Calculated properties

monoclinic HfO2(010) between Pt(111) electrodes, O atom (bonded to 4 Hf at 2.07 to 2.33 Å; 4.1 Å into the monoclinic HfO2(010) from the electrode's outer plane) in a stack
functional: r2SCAN
remark: one small model of the interface
ground-state Bader charge of O: -1.39 e
number of extra electrons on the core-ionised atom in bands within approximately 1 eV of the Fermi level: 0.00

amorphous Si3N4 with 4.3 NH2 and 4.3 NH per nm², (dimethylamino)trimethylsilane adsorbed, 1.16 nm² cell, gas at 10 Pa
functional: transition-state theory on optB88-vdW//r2SCAN+rVV10
remark: not checked against measurements; one patch of a glass that a learned potential made; the slab has a lower form
base-10 logarithm of the equilibrium fractional coverage of the intact adsorbate at 250 °C, without reactions: -6.3

oxygen vacancy in amorphous indium–gallium–zinc oxide (In:Ga:Zn atomic ratio 1:1:2), 162-atom supercell, sample 7
functional: r2SCAN + transition-state theory
remark: a learned potential made the glass; not checked against measurements; corrected for the glass's own relaxation
activation energy of diffusion for the defect in the +2 charge state, 100–400 °C: 1.33 eV
log10 D0 (cm²/s), q = +2, 100–400 °C: -2.4

OH-terminated a-MoO3 (4.1 OH/nm²) as a model for molybdenum native oxide, reaction pyridine → C5H4N* + H* (by C-H scission), slab cell with a surface area of 1.46 nm²
functional: optB88-vdW//r2SCAN+rVV10
remark: not checked against measurements; one patch of a glass that a learned potential made
final-state energy with products adsorbed, relative to reactants at infinite separation: -0.85 eV

amorphous indium gallium zinc oxide with an atomic ratio of In:Ga:Zn = 1:4:1, O atom (bonded to 3 Ga; 2.63 Å from the defect) at an O vacancy holding one H (charge +1; as H on metal; the missing O was bonded to 3 Ga; nearest metals Ga at 1.8 Å, Ga at 2.0 Å, Ga at 2.1 Å, Ga at 2.8 Å and Ga at 3.4 Å)
functional: LAK on r2SCAN geometries
remark: such values missed their lab check; a learned potential made the glass
¹⁷O quadrupole coupling constant (C_Q): 6.39 MHz

gas-phase reaction cyclo[C(CCH)CHCHCHCHCH] → cyclo[C(CCH)CHCHCCHCH] + H
functional: PBE0-D3(BJ)
remark: not checked against measurements
enthalpy change for the reaction at 298 K: 458.8 kJ/mol
ΔrS at 298 K, 1 bar: 120 J/(mol K)

wurtzite GaN [P63mc], Ir on Ga's site, net spin 2 μB at charge 0 and 3 μB at charge -1
functional: HSE06
(0/1-) charge transition level above the VBM: 2.57 eV
(0/1-) charge transition level below the CBM: 0.64 eV

OH-terminated amorphous HfO2 (6.7 OH nm⁻²), hexamethyldisilazane adsorbed, 1.19 nm² slab cell, gas phase at 10 Pa
functional: transition-state theory on rev-vdW-DF2//r2SCAN+rVV10
remark: not checked against measurements; one patch of a glass that a learned potential made
base-10 logarithm of the equilibrium fractional coverage of the intact adsorbate at 250 °C, without reactions: -6.7

Si–N bond cleavage in Si(NH2)2F-NHSiH3 (silicon nitride cluster model) via acid hydrolysis with aqueous H3O⁺, 4 added explicit waters, c(etchant) = 1 mol/L, along the associative path
functional: PBE0-D3(BJ)/SMD//B3LYP-D4
remark: this method missed its lab check; in ωB97M-V/SMD it lies below a neighboring minimum, so is no barrier from that side
ΔG‡(TS2, H transfer) measured from the separated reactants at 25 °C: -24.0 kJ/mol

gaseous PtHMe3⁻, doublet, anion of: hydridotrimethylplatinum
functional: ωB97X-D3(BJ)
center–ligand internuclear distance R(Pt–H): 1.601 Å
shortest central atom–ligand distance d(Pt–C): 2.076 Å
maximum centre-to-ligand Pt–C distance: 2.119 Å
minimum C-Pt-C angle: 90 °
largest C–Pt–C bond angle: 178 °
minimum bond angle θ(C–Pt–H): 90 °

ZnTe [F-43m], antiphase boundary on (110), after sliding sideways from the ideal structure, under 2% tensile biaxial strain in the plane
functional: PBEsol on r2SCAN geometries
remark: not checked against measurements
planar fault energy: 1029 mJ/m²

a rearranged form of fluorinated rutile TiO2(110), with terminal F and bridging F, after replacing 1.7 O per nm² by 2 F each, 1.15 nm² cell
functional: r2SCAN+rVV10
remark: a rebuilt layer, which a real surface needn't reach; sensitive to the slab's thickness
average Bader charge, before surface modification, on surface Ti atoms that receive 1 added F: 2.36 e
post-modification mean Bader charge of surface Ti bound to 1 added F: 2.39 e
average bond length d_avg of unbroken back bonds to F and O (pre-modification, surface Ti that bonds to 1 added F): 1.934 Å
average length of intact back bonds to F and O after modification, for surface Ti bonded to 1 added F: 1.930 Å

Li2AgSn [#225], r²SCAN geometry
functional: r2SCAN
remark: the lattice has imaginary phonons at 295 K in one or more functionals
Fermi velocity averaged over the Fermi surface: 11.0 ×10⁵ m/s

amorphous In-Zn oxide (In:Zn = 1:1), nearest metal to an H on metal at an O vacancy holding one H (charge +1)
functional: r2SCAN
remark: such values missed their lab check, which had only other elements; a learned potential made the glass; some sites include a lasting rearrangement of the glass
¹¹⁵In NMR quadrupolar coupling magnitude abs(C_Q), averaged over 6 In sites: 216 MHz
¹¹⁵In nuclear quadrupole coupling constant C_Q (absolute value, minimum over 6 indium sites): 160 MHz
upper end of the range of ¹¹⁵In C_Q magnitudes at 6 indium sites: 259 MHz
1σ width of the distribution of indium-115 quadrupolar coupling (C_Q) magnitudes over 6 In sites: 39 MHz

sinoite (Si2N2O), B-on-Si substitution, charge 0, spin 1/2, about C1 symmetry, nucleus: Si with 1 O at 1.61 Å and 3 N at 1.69 to 1.81 Å, 1.81 Å from the atom with the most spin, mean of 2 alike
functional: r2SCAN on HSE06 geometries
∫(ρ↑ − ρ↓) dV over the atom's Voronoi cell: -0.004 electrons

Mo(110) (clean surface), surface Mo atom (bonded to 10 Mo, and to 2 C of the adsorbate; 0.1 Å above the adsorbate-free surface's top heavy atom) beside reacted tricarbonyl(2,3-dimethylbutadiene)ruthenium (split into C8H10O2Ru (on Mo) and CO (on Mo)), adsorbed at a surface density of 0.89 × 10¹⁴ per cm²
functional: r2SCAN on r2SCAN+rVV10 geometries
remark: other products may be lower
ground-state Bader charge of Mo: 0.55 e
Bader charge of Mo with the core hole (hole charge included): 0.08 e

bare Ru(0001) slab, reaction CoCp(CO)2 → Co(C5H5)(CO)* + CO* (CoCp(CO)2 = dicarbonyl(cyclopentadienyl)cobalt), 1.01 nm² slab cell, gas phase at 10 Pa
functional: transition-state theory on rev-vdW-DF2//r2SCAN+rVV10
remark: this method missed its lab check on sticking probabilities; an upper limit; no saddle was found
log10(net TOF / s⁻¹) at 150 °C, without competing reactions: 4.3
log10(net TOF / s⁻¹) at 250 °C, without competing reactions: 4.2
log10(net TOF / s⁻¹) at 350 °C, without competing reactions: 4.2
log10(net TOF / s⁻¹) at 450 °C, without competing reactions: 4.2

As dangling bond (back-bonded to two Ga and one Al) near the Al2O3/As-terminated GaAs(001) interface, 1.0 Å inside GaAs from interface 2, where its bottom As-terminated (001) surface meets Al2O3
functional: HSE06
remark: one site in one model; shallow levels aren't counted
equilibrium trap charge state with the Fermi level at Ev of GaAs: 1 e
equilibrium charge state with EF at the conduction band edge of GaAs: -1 e

gas-phase dissociative ionization e⁻ + GeMeCl2 → GeCl2⁺ + CH3 + 2 e⁻
functional: B2GP-PLYP-D3(BJ)//ωB97X-D3(BJ)
remark: not checked against measurements
thermochemical reaction threshold ΔE(0 K): 11.32 eV

cleavage of the Si–N bond by H3PO4 in water for the Si(CH3)3-NHSiH3 cluster model of SiCN, 3 more waters included explicitly, 1 mol dm⁻³ etchant, proceeds directly with no adduct
functional: PBE0-D3(BJ)/SMD//B3LYP-D4
remark: this method missed its lab check; ωB97M-V's Si-N barriers are far below those from measured etch rates
effective activation Gibbs energy at 25 °C (maximum rise above the lowest preceding minimum, reactants included): 50.0 kJ/mol
log₁₀(k_TST/s⁻¹) per bond (25 °C, [etchant] = 1 M): 4.0

Si(100)-(2×1), with one Cl on each dimer atom, one impact of a neutral 5 eV H atom, incident along the normal, on a line that passes 1.91 Å from Si 1.2 Å below the top and 0.14 Å from Si 2.5 Å below the top, slab at 0 K, at the moment of the greatest force on the projectile
functional: r2SCAN molecular dynamics
remark: one trajectory, not a mean
force acting on the projectile: 26.8 eV/Å
distance between the projectile and the nearest Si atom: 1.01 Å
signed depth of the projectile from the uppermost host atom (positive downward): 1.46 Å
projectile's kinetic energy: 0.06 eV

B in an interstitial site at the commensurate MoSi2(110)/TiN(111) interface, MoSi2 in its tetragonal form and TiN with N termination, A = 0.71 nm² per solute, coincidence lattice of 4:9 surface meshes, azimuthal rotation 0.1°, TiN strained by 0.9% and 0.6%
functional: RPBE
remark: the same calculation in r2SCAN missed its lab check; an idealized interface, with no sites tried inside the TiN; the fracture surfaces are metastable
Δ(2γ_int) per solute atom in the Rice-Wang model, solute on the TiN fracture surface (negative = embrittling): -0.93 eV

non-crystalline sp² BN, one Cl2 molecule, lowest-energy solute site in one amorphous cell, centred 3.04 Å from the nearest atom of the solute-free host, minimum solute–host separation r(Cl–B) = 3.05 Å
functional: PBE0-D3(BJ) on r2SCAN+rVV10 geometries
remark: not checked against measurements; the glass is a bond-switching model; for the intact gas, which may also react with the glass
incorporation energy relative to the isolated gas species (negative if bound): -0.46 eV

electron-attachment-induced cleavage of vapor-phase SiF3O into neutral SiOF2 and the atomic fluorine anion
functional: r2SCAN-D4//ωB97X-D3(BJ)
remark: not checked against measurements
thermochemical reaction threshold ΔE(0 K): 1.01 eV

amorphous SiO2 with 4.1 OH per nm², reaction O-H* + Ru(PhEt)(Et-chd) → O-Ru(PhEt)(Et-chd·H)* (Ru(PhEt)(Et-chd) = (1-ethyl-1,4-cyclohexadiene)(ethylbenzene)ruthenium) at a full inhibitor layer of acetic acid (bound by AcOH + OH* → C2H3O2* + H2O; 3.4 per nm²), 1.45 nm² cell, gas at 10 Pa
functional: transition-state theory on rev-vdW-DF2//r2SCAN+rVV10
remark: not checked against measurements; a spectator ligand has slipped on or left its metal; an unconfirmed saddle; one patch of a glass that a learned potential made; the slab has a lower form; with estimated vibrations
log10 of the rate constant from the adsorbed state in s⁻¹ at 250 °C: -14.3

cubic diamond (C), Ru at a substitutional site
functional: r2SCAN with HSE06 band edges
remark: such peaks were too low in GaN
Eem (radiative e⁻ capture, initial charge +1): 4.87 eV

reaction [RuF5(H2O)]²⁻ + F⁻ ⇌ [RuF6]³⁻ + H2O in aqueous solution
functional: r2SCAN-D4/SMD//B3LYP-D4 with 12 explicit outer waters
remark: the same calculation in ωB97M-V/SMD missed its lab check; the method's mean absolute error on like measurements is 1.9 log units
log K for binding at 25 °C: -6.2

the gas-phase dissociative ionization e⁻ + GaCl2(OPh) → GaCl2⁺ + OPh + 2 e⁻
functional: ωB97M-V//ωB97X-D3(BJ)
remark: not checked against measurements
thermochemical reaction threshold ΔE(0 K): 11.00 eV

SiFCH3(ads) → SiCH3(ads) + F(ads) on Si-terminated Mo3Si(110)
functional: harmonic transition-state theory on r2SCAN+rVV10//rev-vdW-DF2
remark: the same calculation in rev-vdW-DF2 missed its lab check on barriers
log₁₀ of the forward rate constant kf (s⁻¹) at 200 °C: 7.0
log₁₀ of the forward rate constant kf (s⁻¹) at 300 °C: 7.9
log₁₀ of the forward rate constant kf (s⁻¹) at 400 °C: 8.6
base-10 logarithm of the per-site reverse rate constant in s⁻¹ at 300 °C and unit coverages: 6.8

C2H4 adsorbate on the Al termination of θ-CuAl2(001) with an existing nitrogen adlayer of 10.9 atoms nm⁻², lateral cell area: 1.46 nm²
functional: rev-vdW-DF2
remark: the surface itself rearranges; may include a further rebuilding of the surface
shortest interfacial C–Al bond, adsorbate C to surface Al: 2.00 Å
maximum C–H bond distance in the adsorbate: 1.11 Å
d_C–C of the adsorbed species: 1.57 Å

single gas-phase pair of neutral Ag and Au atoms, lowest state found, head-on (180° c.m. scattering), c.m. energies
functional: scalar-relativistic LDA
remark: not checked against measurements
minimum approach distance at an energy of 1 eV: 1.944 Å
minimum approach distance at an energy of 3 eV: 1.869 Å
minimum approach distance at an energy of 10 eV: 1.712 Å
minimum approach distance at an energy of 30 eV: 1.507 Å
minimum approach distance at an energy of 100 eV: 1.243 Å
minimum approach distance at an energy of 300 eV: 0.993 Å

a free-standing (111) film of 5 cation layers cut from monoclinic (P21/c) Hf0.5Zr0.5O2, Hf and Zr in alternate planes, with 5 H2O taken up on each face per 49 Å² cell
functional: r2SCAN on r2SCAN+rVV10 geometries
remark: not checked against measurements; some molecules are loosely bound and turn easily; sensitive to the arrangement of H
unsigned vacuum potential jump ΔV_vac between opposite faces: 0.09 eV